| formula | space group | system | method | remark | result | measured |
|---|---|---|---|---|---|---|
| Mg2CaAs2 | No. 164 | +1.6% biaxial strain in the (0001) plane | DFT-r2SCAN | - | frequency of the lowest Γ-point optical mode (negative values denote imaginary frequencies) 111.8 1/cm | - |
| CaF2 | No. 136 | +1.2% biaxial strain in the (001) plane | DFT-PBE | - | frequency of the lowest Γ-point optical mode (negative values denote imaginary frequencies) 69.40 1/cm; average high-frequency dielectric constant 2.064; static refractive index n(0) averaged over directions 1.437; optical anisotropy Δn (ne − no) 0.033 | CaF2 (Fm-3m): size of the birefringence = 0.0025 (evaporated film, from columnar microstructure, optic axis normal to film); unstrained CaF2 (Fm-3m): electronic permittivity = 2.056 (at visible frequencies); unstrained CaF2 (phase not stated): refractive index = 1.434 (polycrystal, at 587.6 nm, hot-pressed, Irtran 3) |
| WHfO5 | No. 51 | - | DFT-PBEsol | doubtful | frequency of the lowest Γ-point optical mode (negative values denote imaginary frequencies) -219.1 1/cm | - |
| MoNbN2 | No. 174 | - | PET-OMat-S (machine-learned potential) | - | frequency of the lowest Γ-point optical mode (negative values denote imaginary frequencies) 142.5 1/cm | - |
| SnSi5 | P3m1 | -2.4% biaxial strain in the (0001) plane | PET-OMAD-S (machine-learned potential) | - | frequency of the lowest Γ-point optical mode (negative values denote imaginary frequencies) 50.70 1/cm | - |
| Au3K3Sb2 | No. 166 | -1.5% uniaxial strain along [0001] | PET-OMat-S (machine-learned potential) | - | frequency of the lowest Γ-point optical mode (negative values denote imaginary frequencies) 24.90 1/cm | - |
| ordered CoGe0.25Si0.75 | No. 4 | - | PET-OMat-S (machine-learned potential) | - | frequency of the lowest Γ-point optical mode (negative values denote imaginary frequencies) 119.7 1/cm | - |
| ScSbSe2Te | No. 160 | - | DFT (LDA) | - | frequency of the lowest Γ-point optical mode (negative values denote imaginary frequencies) 53.01 1/cm | - |
| ordered W0.5Mo0.5 | No. 67 | at 12 GPa | EAM (force field) | - | frequency of the lowest Γ-point optical mode (negative values denote imaginary frequencies) 103.8 1/cm | - |
| HfZrGe2O8 | C2/m | - | SevenNet-0 (machine-learned potential) | - | frequency of the lowest Γ-point optical mode (negative values denote imaginary frequencies) -73.37 1/cm | - |
| In8NiAu | No. 21 | - | MACE-MPA-0 (machine-learned potential) | - | frequency of the lowest Γ-point optical mode (negative values denote imaginary frequencies) 38.62 1/cm | - |
| tetragonal RuNb | - | -0.5% uniaxial strain along [110] | DFT-PBE | - | frequency of the lowest Γ-point optical mode (negative values denote imaginary frequencies) 132.8 1/cm | - |
| SnSb2O6 | No. 146 | - | MACE-MPA-0+D3(BJ) (machine-learned potential) | - | frequency of the lowest Γ-point optical mode (negative values denote imaginary frequencies) 88.96 1/cm | - |
| wurtzite AlN | No. 186 | - | DFT-PBEsol | - | frequency of the lowest Γ-point optical mode (negative values denote imaginary frequencies) 235.8 1/cm | - |
| ordered ZnSe0.25S0.75 | No. 215 | - | r²SCAN+D4 | - | frequency of the lowest Γ-point optical mode (negative values denote imaginary frequencies) 83.56 1/cm; average high-frequency dielectric constant 5.666; static refractive index n(0) averaged over directions 2.380; optical anisotropy Δn (ne − no) 0.000 | - |
| 1H-CaAlSi | P-6m2 | +0.5% biaxial strain in the (0001) plane | DFT-PBE | - | frequency of the lowest Γ-point optical mode (negative values denote imaginary frequencies) 104.3 1/cm | - |
| β-tin Si | I41/amd | +2% biaxial strain in the (001) plane, other dimensions held | GFN1-xTB (tight binding) | - | frequency of the lowest Γ-point optical mode (negative values denote imaginary frequencies) 129.4 1/cm | - |
| AlB2-type NbB2 | - | +2.4% biaxial strain in the (0001) plane | optB88-vdW | - | frequency of the lowest Γ-point optical mode (negative values denote imaginary frequencies) 387.3 1/cm | - |
| W5GeSi2 | No. 46 | - | PET-MAD-S 1.6 (machine-learned potential) | - | frequency of the lowest Γ-point optical mode (negative values denote imaginary frequencies) 96.14 1/cm | - |
| Al2YLaO6 | No. 123 | +1.6% uniaxial strain along [001], other dimensions held | DFT-PBEsol | - | frequency of the lowest Γ-point optical mode (negative values denote imaginary frequencies) -170.8 1/cm | - |
| InB4AlN6 | No. 156 | - | PET-OMat-S (machine-learned potential) | - | frequency of the lowest Γ-point optical mode (negative values denote imaginary frequencies) 122.4 1/cm | - |
| rhombohedral Sb | - | at 4 GPa | MACE-MPA-0 (machine-learned potential) | - | frequency of the lowest Γ-point optical mode (negative values denote imaginary frequencies) 96.53 1/cm | - |
| K3Cs3O2Br2 | No. 69 | - | SevenNet-0+D3(BJ) (machine-learned potential) | - | frequency of the lowest Γ-point optical mode (negative values denote imaginary frequencies) -40.81 1/cm | - |
| PbIn2 | No. 225 | - | PET-MAD-S 1.6 (machine-learned potential) | - | frequency of the lowest Γ-point optical mode (negative values denote imaginary frequencies) 71.70 1/cm | - |